Computed values

We ran LDA on Ge2Ti2Te5 (P-3m1, #164) (+1% uniaxial strain along [11-20]) and found that its computed band gap is 0.00 eV.